compound  case  theory  remark  result
SiO2 on Si3N4 (model 2)  N atom (bonded to 3 Si at 1.71 to 1.78 Å; 1.8 Å from the defect's centre; 0.6 Å into the amorphous Si3N4 from the interface) at a Si dangling bond (backed by three N) (charge 0; spin moment 1 μB; 2.3 Å into the amorphous Si3N4 from the interface) in a stack  PBEsol ΔSCF on HSE06 geometries  atoms' shifts narrowly missed their lab check; one small model of the interface; the mean of any spin-split line  nitrogen 1s binding energy minus its average over the interior of the amorphous Si₃N₄ lacking the defect 0.34 eV
low-density amorphous InGaZnO₄ (5.24 g/cm³)  O atom (bonded to 2 In and 1 Zn; 3.92 Å from the defect) at an O vacancy holding one H (charge +1; as H on metal; the missing O was bonded to 2 In, 1 Ga and 1 Zn; nearest metals Ga at 1.8 Å, Zn at 2.0 Å, In at 2.5 Å, In at 3.1 Å and In at 3.7 Å)  DFT-r2SCAN  not checked against measurements; a learned potential made the glass; without the cell's charged background, about 0.2 eV higher per unit of positive charge; with the core hole its sign may differ  initial-state O 1s core-level binding energy shift relative to the O average in the defect-free film 0.02 eV; O 1s BE shift (initial state only, same atom, defective minus pristine) 0.21 eV
β-Si₃N₄(0001) with a mixed termination of 6.0 NH₂ nm⁻² and 6.0 NH nm⁻²  etch step (*N)2(*NH)SnF + HF(g) + H2O(g) → (*N)2SnF2···*NH2 + H2O(g) (HF adding across the Sn-N back bond (to *NH), with H2O as the proton's relay; Sn in place of the reacting Si atom), 1.50 nm² slab model  transition-state theory on HSE06-D3(BJ)//r²SCAN+rVV10 with a ωB97M-V cluster correction  r2SCAN+rVV10 missed its lab check on barriers; a lower path may exist  log10 of the elementary-step rate constant in s⁻¹ from the adsorbed state at T = 25 °C -5.7; log10 of the elementary-step rate constant in s⁻¹ from the adsorbed state at T = 250 °C 1.7; log10 of the elementary-step rate constant in s⁻¹ from the adsorbed state at T = 600 °C 5.6
fluorine-terminated m-HfO₂(1̄11) with a F surface density of 18.3 nm⁻²  ligand transfer F* + Si(CH3)4 → CH3* + SiF(CH3)3, which hands CH3 to a top Hf atom (originally bonded to 5 F and 3 O), A = 1.31 nm² per surface cell  HSE06-D3(BJ)//r²SCAN+rVV10  r2SCAN+rVV10 missed its lab check on barriers; a higher saddle may lie on the way; other bonds change too; the starting site has a lower form; the surface is metastable, as it has a lower form  Ea from the adsorbed state 1.59 eV; transition state energy with respect to the separated reactants 1.10 eV; Ea,rev (from the adsorbed products) 0.94 eV